1. monoclinic GaBi3SeTe5 (Pm): MN12-SX calculated lowest direct band-gap energy E_dir 1.016 eV
2. CsCu3O2 (P-3m1): rSCAN calculated lowest direct band-gap energy E_dir 1.706 eV
3. tetragonal Zn3S2Se (I-4m2), (100) in-plane biaxial strain of -0.5%: HSE06 calculated lowest direct band-gap energy E_dir 2.957 eV
4. monoclinic KLiSnS2 (C2/m), under 3 GPa pressure: HSE06 calculated lowest direct band-gap energy E_dir 2.565 eV
5. Al7As2Sb5 (R3m): HISS+SOC calculated lowest direct band-gap energy E_dir 1.186 eV
6. orthorhombic LiLu2O3H (Immm), using the LiLa2O3H cell parameters: r2SCAN calculated lowest direct band-gap energy E_dir 3.393 eV
7. BSeCl (Amm2), +2% uniaxial strain along [010]: rVV10 calculated lowest direct band-gap energy E_dir 1.833 eV
8. gamma-InSe (R3m): r2SCAN+D4 calculated lowest direct band-gap energy E_dir 0.833 eV [measured: smallest direct gap 1.35 eV (rhombohedral)]
9. hexagonal Na3Sr3AsSb2 (P-62m): DSH calculated lowest direct band-gap energy E_dir 1.863 eV
10. orthorhombic In3BP4 (Pmm2): HSE06 calculated lowest direct band-gap energy E_dir 1.208 eV
11. cubic PbSe2 (Pa-3): optB88-vdW calculated lowest direct band-gap energy E_dir 0.571 eV
12. monoclinic AlBiSe (P21/m), uniaxial strain ∥ [010]: +1.2%: rVV10 calculated lowest direct band-gap energy E_dir 0.579 eV